First-principles data

crystal, symmetry, system, method, remark, result
the reaction RhCl(CO)2* → RhCl(CO)* + CO* on Rh(211) precovered with 7.5 O per nm², -, 1.07 nm² cell, RPBE//rev-vdW-DF2, "the layer rearranges into a higher form than its reference, and a lower one may exist; the barrier may be too high, as the path starts above the reactants' lowest state", transition-state energy relative to the adsorbed reactant 0.56 eV
amorphous InZnO_x (In/Zn = 2/1), -, "Zn atom (with a share of the trapped electrons; neighbours O at 1.97, 2.07 and 2.14 Å; nearest metal In at 2.60 Å; 1.72 Å from the defect) at an O vacancy (charge 0; the missing O was bonded to 1 In and 2 Zn; nearest metals Zn at 1.7 Å, In at 1.8 Å, Zn at 2.4 Å, In at 3.5 Å and In at 3.5 Å)", r2SCAN meta-GGA, not checked against measurements; a learned potential made the glass; includes a lasting rearrangement of the glass; with the core hole its sign may differ, initial-state Zn 1s core-level binding energy shift relative to the Zn average in the defect-free film 0.88 eV; initial-state ΔBE(Zn 1s) vs. the same atom without the defect 0.63 eV
F_O in a-In2O3, -, "at an O site originally bonded to In at 2.12 Å, In at 2.12 Å, In at 2.18 Å, In at 2.25 Å", HSE06 hybrid DFT, "a learned potential made the glass; not checked against measurements; one site in one model; one of its charges may have a lower form; the ion has left its site, so it's more like an interstitial near a neutral vacancy", (+/-) level's depth below the conduction band minimum -1.60 eV
Hf–O bond cleavage in Hf(OH)3-OHf(OH)3 (a cluster model of HfO2) by HF2⁻ in aqueous solution, -, "6 further explicit waters, etchant at 1 mol/L, a path on which the metal first binds the new group", ωB97M-V/SMD//B3LYP-D4, "this method missed its lab check; includes the metal's uptake of water; the metal may hold too few waters; forms with a further bridge, which can be much lower, were left out", "reactant complex (RC) electronic energy relative to infinitely separated reactants -220.3 kJ/mol; Eel(TS1, Hf-F formation) − Eel(separated reactants) -199.8 kJ/mol; electronic energy change from the separated reactants to the first intermediate (metal bearing a new group other than water, bond still intact) -241.9 kJ/mol; ΔEel(TS2, Hf–F formation) vs. separated reactants -219.8 kJ/mol; Eel(INT2) − Eel(separated reactants) with the bond intact and a new non-H2O ligand on the metal -273.2 kJ/mol; electronic energy of the hafnium–oxygen bond cleavage transition state (TS3) referenced to the infinitely separated reactants -213.3 kJ/mol"
amorphous phase of Zn2SiO4, -, "reaction Zn-O + H2 → Zn-H + H-O of one molecule with one Zn-O bond, at one 2.01 Å bond picked for a low product, with the attacked Zn bonded to 5 O, and the leaving O to 1 Si and 2 Zn at angles of 95° and 140° to the bond", rev-vdW-DF2 on r2SCAN+rVV10 geometries, "barely checked against measurements; a learned potential made the glass; other bonds change too; probably about 0.2 eV too low, to judge by coupled cluster on molecules; the search is unsure in glasses with a metal; reducing the cations instead may be far more favourable", reaction barrier measured from the free molecule and the empty glass 1.09 eV; energy barrier relative to the most stable pre-reaction complex at the bond 1.13 eV
F on O's site in amorphous In-Zn oxide (In:Zn = 1:2), -, -, HSE06 (relaxed in HSE06), a learned potential made the glass; not checked against measurements, "σ(ΔE_rxn) over sites for filling V_O from ½F2 (q = +2 → +1, EF = EC) 0.80 eV"
interfacial diffusion of Ge at the Cu(111)/TaN(0001) coincidence interface with N-terminated WC-type TaN, -, "matched at 4:3 surface cells, rotated by 30°, TaN strained by -0.6% and -0.6%", r2SCAN meta-GGA, this method missed its lab check; an idealized interface, "ΔE_seg (reference: most stable solute site in bulk Cu, negative = segregation favored) -0.02 eV"
amorphous InGaZnO_x (In/Ga/Zn molar ratio 1/2/1), -, "Ga atom (bonded to 4 O; 2.47 Å from the defect) at an O vacancy holding two H (charge +2; as one H on metal and a hydroxyl; the missing O was bonded to 1 In, 1 Ga and 1 Zn; nearest metals Zn at 1.9 Å, Ga at 2.1 Å, In at 2.9 Å, Ga at 3.3 Å and Ga at 3.3 Å)", r2SCAN meta-GGA, such values missed their lab check; a learned potential made the glass, ⁷¹Ga C_Q -21.6 MHz; EFG tensor asymmetry 0.88
"dangling bond on oxygen bridging two hafnium atoms, with hydrogen introduced, near the interface of an amorphous HfO2 film on a single layer of MoS2", -, 1.2 Å into the amorphous HfO2 from interface 2, HSE06+D3(BJ), one site in one model, total spin moment in charge state 0 0.00 μB
the reaction BF3* → BF2* + F* on Pt(111), -, -, harmonic transition-state theory on r2SCAN+rVV10//rev-vdW-DF2, the same calculation in rev-vdW-DF2 missed its lab check on barriers, "log10 of the forward rate coefficient in s⁻¹ at 200 °C -1.7; log10 of the forward rate coefficient in s⁻¹ at 300 °C 0.6; log10 of the forward rate coefficient in s⁻¹ at 400 °C 2.2; log10 of the reverse rate coefficient in s⁻¹ per surface site at 300 °C, for unit coverages of the reacting species 11.1; log10 of the reactive sticking coefficient at 300 °C -11.3"
"H-covered cubic TaN(100) at a coverage of 10.4 H atoms/nm², starting from the clean surface", -, 0.77 nm² cell, r2SCAN+rVV10, "a rebuilt layer, which a real surface needn't reach; from a provisional projection; the slab may be too thin; the starting surface has a lower form", average ICOHP of uncleaved tantalum–nitrogen back bonds before the surface is modified (raised surface Ta with 4 added H attached) -2.75 eV; average ICOHP of the intact Ta–N back bonds after modification for a lifted surface Ta atom bonded to 4 added H -4.44 eV
AlH3Cl_ads → AlH2Cl_ads + H_ads on aluminum-terminated NiAl(100), -, -, r2SCAN+rVV10//rev-vdW-DF2, this method puts whole depositions too far uphill, energy of reaction with all species adsorbed separately 0.05 eV
the reaction cyclo[CH2CH2CH2CHCHCH]* → chd* + H* on Si-terminated hexagonal MoSi2(10-11), -, "chd: 1,3-cyclohexadiene", r2SCAN+rVV10//rev-vdW-DF2, the same calculation in rev-vdW-DF2 missed its lab check, transition-state energy relative to the adsorbed reactant 0.91 eV
bare InP(110), -, "O atom (bonded to Ru, and to P of the surface; one of 2 alike) of intact adsorbed RuO4, coverage 0.68 per nm²", r2SCAN ΔSCF on r2SCAN+rVV10 geometries, "its lab check passed, but had no case like this; partly dissociated, with a bond stretched by over 18%; at best metastable, as a reacted form is lower", "O 1s binding energy (referenced to the vacuum level of the adsorbate-free surface, calibrated to one measured line) 535.03 eV"
"HBr adsorbed on fluorinated anatase TiO2(001), with 4.7 terminal F per nm²", -, "coverage 0.78 per nm², intact", HSE06-D3//r2SCAN+rVV10, not checked against measurements; the real surface's reconstruction is left out, "adsorption energy, defined as E(adsorbate/surface) − E(surface) − E(free adsorbate) -0.30 eV"
Y-decorated O vacancy (2 Y for 2 adjacent Hf) near the interface of m-HfO2(001) on a-SiO2, -, 0.2 Å into the monoclinic HfO2 from interface 1, HSE06 hybrid DFT, one site in one model; the defect moves or rebonds away from this site, total spin moment in charge state +2 0.00 μB
β-Si3N4(0001) with 6.0 F and 6.0 NH per nm², -, "C atom (in C2H5; bonded to 3 H and C) of reacted AlEt3 (split into C4H10AlF (with F from the slab, on F) and C2H5 (on Si)), coverage 0.67 per nm²", r2SCAN+rVV10, other products may be lower, smallest bond length d(C–H) 1.09 angstrom; largest bonded C–H distance 1.10 angstrom; bond distance R(C–C) 1.53 angstrom; height relative to the topmost heavy atom of the surface before adsorption 1.1 angstrom
amorphous GaZnO_x (Ga/Zn = 5/1), -, "Ga atom (bonded to 4 O; 3.85 Å from the defect) at an O vacancy with one H 2.0 Å away (charge -1; as H on metal; the missing O was bonded to 3 Ga; the metals nearest to the vacant site are Ga at 1.2 Å, Ga at 1.5 Å, Ga at 2.9 Å, Ga at 3.3 Å and Ga at 3.5 Å)", r2SCAN meta-GGA, "not checked against measurements; a learned potential made the glass; metals trap two of the electrons; includes a lasting rearrangement of the glass; without the cell's charged background, about 0.2 eV higher per unit of positive charge; with the core hole its sign may differ", initial-state Ga 1s core-level binding energy shift relative to the Ga average in the defect-free film 0.07 eV; initial-state ΔBE(Ga 1s) vs. the same atom without the defect 0.00 eV
β-Ga2O3, C2/m, "S on O's site next to a vacancy of O, on the O site with 3 Ga neighbours at a mean 1.91 Å and the O site with 4 Ga neighbours at a mean 2.01 Å, net spin 0 μB at charge +2 and 1 μB at charge +1, in a metastable form at charge +1", r2SCAN + one-dimensional multiphonon theory with HSE06 coupling, "one charge is never the lowest (negative U); one charge would lose its carrier to a band; from an extrapolated curve; such values missed their lab check badly, and real capture can be far faster", "electron trapping cross-section at room temperature, direct multiphonon mechanism, trap charge +2 before capture 8e-15 cm²"
α-cristobalite SiO2(101) surface with 4.9 single silanol groups per nm², -, "band of the symmetric Hf-N stretch of N bonded to two C and Hf (mixed with the rock of CH3 bonded to N; symmetric N-C stretch of CH3 bonded to N; one mode per cell) at the reacting site after the step La-O-H* + Hf(NMe2)4 → La-O-Hf(NMe2)3* + HNMe2 (earlier: LaCp3 binds at O-H and loses Cp as CpH, then H2O replaces the grafted group's Cp with OH, releasing CpH (twice)), 1.6 nm² cell", DFT (PBEsol), "such values missed their lab check in r2SCAN+rVV10; another conformer than in r2SCAN+rVV10; other bonds also changed, which the equation doesn't show; the product may have lower forms", harmonic vibrational wavenumber ν̃ 518 cm-1
"unsupported 12-cation-layer slab model of the (10-10) surface of α-Al2O3 (corundum, R-3c)", -, "indexed on a 4.8 × 4.8 × 13.0 Å cell, with 2 × (3 O replaced by 2 N) on each face per 62 Å² cell", r2SCAN+rVV10, not checked against measurements, "cation layer 1 effective coordination number (layers numbered from the surface, mean of top and bottom) 3.4; cation layer 2 effective coordination number (layers numbered from the surface, mean of top and bottom) 4.3; cation layer 3 effective coordination number (layers numbered from the surface, mean of top and bottom) 5.3; cation layer 4 effective coordination number (layers numbered from the surface, mean of top and bottom) 5.7; cation layer 5 effective coordination number (layers numbered from the surface, mean of top and bottom) 5.8; cation layer 6 effective coordination number (layers numbered from the surface, mean of top and bottom) 5.8"
reaction HfH(cyclo[CCHCHCHCH])CpCl* → HfH(cyclo[CCHCHCHCH])Cl* + (Cp)* on Hf/N-terminated HfN(100), -, -, r2SCAN+rVV10//rev-vdW-DF2, this method puts whole depositions too far uphill, energy of reaction with all species adsorbed separately -0.10 eV
HfZrO4, Pc, "C on O's site, on the O site with 2 Hf + 2 Zr neighbours at a mean 2.19 Å, net spin 0 μB at charge +2 and 1 μB at charge +1, in a metastable form at charge +1", HISS, "it has rearranged away from the named sites; one charge is never the lowest (negative U); from an extrapolated curve; such barriers missed their lab check, and real ones can be far lower", "classical electron-capture energy barrier from the crossing of the configuration-coordinate curves, initial charge +2 0.03 eV"
amorphous InGaO_x (In/Ga = 1/1), -, "In atom (bonded to 5 O; 3.57 Å from the defect) at an O vacancy (charge 0; the missing O was bonded to 1 In and 2 Ga; nearest metals Ga at 1.4 Å, In at 1.9 Å, Ga at 2.2 Å, In at 3.6 Å and Ga at 3.7 Å)", r2SCAN meta-GGA, "such values missed their lab check, which had only other elements; a learned potential made the glass", indium-115 quadrupolar coupling C_Q -251 MHz; EFG tensor asymmetry 0.60
"aqueous cleavage of the In-O bond of In(OH)2(H2O)-OZn(OH)(H2O)2 (a cluster model of an oxide of In, Ga, Zn or Sn, such as IGZO or ITO) by F⁻", -, "3 further explicit waters, etchant at 1 mol/L, a path on which the metal first binds the new group", LC-ωPBE-D3(BJ)/SMD//B3LYP-D4, "this method missed its lab check; the metal has fewer neighbors than in many solids, so may react far more easily than its film; the metal may hold too few waters; ωB97M-V's barriers on metals are below measured ones; forms with a further bridge, which can be much lower, were left out", "ΔG‡(25 °C, largest rise from reactants or any earlier minimum) 33.3 kJ/mol; log₁₀(k_TST/s⁻¹) per bond (25 °C, [etchant] = 1 M) 7.0"
rhombohedral AlF3, -, C on the F site, HSE06 hybrid DFT, an unsure finite-size correction; the host's gap may be too narrow, (5+/3+) level relative to the valence band maximum 2.84 eV; (5+/3+) level's depth below the conduction band minimum 7.71 eV
H2 adsorbed on Al-terminated RuAl(100) precovered with 22.3 O per nm², -, 1.07 nm² cell, r2SCAN+rVV10//rev-vdW-DF2, the same calculation in rev-vdW-DF2 missed its lab check on clean surfaces; the surface itself rearranges; may include a further rebuilding of the surface, energy of adsorption (negative = exothermic) -0.06 eV; change in adsorption energy relative to the clean surface (positive = weaker binding) -0.01 eV
bare m-ZrO2(-111) surface, -, "Si atom (bonded to 4 O, and to O of the surface) of intact adsorbed Si(OEt)4, coverage 0.75 per nm²", HSE06 ΔSCF on r2SCAN+rVV10 geometries, not checked against measurements, core-level Si 2p3/2 binding-energy shift (relative to Si bonded to 4 O in gaseous Si(OEt)4) 0.56 eV
otherwise clean 2×1-reconstructed Si(001) under an in-plane strain of +3.0%, -, "reaction SiH2Cl* → SiH2* + Cl* (decomposition of an adsorbed fragment; the group's Cl moves to a surface Si atom that is three or more bonds from its site, and its Si atom bonds to a surface Si atom that is two bonds from its site) at the two atoms of one dimer (Si-SiH2Cl and Si-Cl), 2.51 nm² cell", transition-state theory on HSE06-D3(BJ)//r2SCAN+rVV10, r2SCAN+rVV10 missed its lab check on barriers; a bare dimer is flat rather than buckled in some state; on this stretched face a flat dimer may be lower; the path was followed in a higher electronic state; the reference surface relaxed to a lower form, lg(k/s⁻¹) at 400 °C 6.0; lg(k/s⁻¹) at 600 °C 7.4; lg(k/s⁻¹) at 800 °C 8.3; lg(k/s⁻¹) at 1000 °C 8.9
trigonal YOF, -, Pb on the Y site, r2SCAN meta-GGA, -, "nearest-neighbour Pb–O distance, charge state +1 2.10 angstrom; displacement of Pb from the lattice site in charge state +1 0.10 angstrom; nearest-neighbour Pb–O distance, charge state 0 2.26 angstrom; displacement of Pb from the lattice site in charge state 0 0.08 angstrom"
the reaction HCOOH* → HCO* + OH* on Ir(111) precovered with 1.9 (EtCp) per nm², -, 1.61 nm² cell, r2SCAN+rVV10//rev-vdW-DF2, not checked against measurements, energy of reaction with all species adsorbed separately -0.18 eV
atomic Cl adsorbed on Si-terminated CoSi2(111) precovered with 3.4 acac per nm², -, "1.49 nm² cell, acac: acetylacetonate", r2SCAN+rVV10//rev-vdW-DF2, the same calculation in rev-vdW-DF2 missed its lab check on clean surfaces; the surface itself rearranges; the layer has a lower arrangement that the search missed, energy of adsorption (negative = exothermic) -5.15 eV